| Formula | Symmetry | Method | Formation energy per atom [eV/atom] |
|---|---|---|---|
| orthorhombic NbReS$_{2}$Te$_{2}$ | Pmn2$_{1}$ | rev-vdW-DF2 | -0.53 |